Simulation summary

Formula & Space group & Theory & Energy relative to the composition-weighted average of SnGe$_4$ and SnSi$_4$ in their C2/m forms [meV/atom] \\
\hline
monoclinic ordered Sn$_{0.2}$Si$_{0.4}$Ge$_{0.4}$ & Cm & GFN1-xTB (tight binding) & -65.14 \\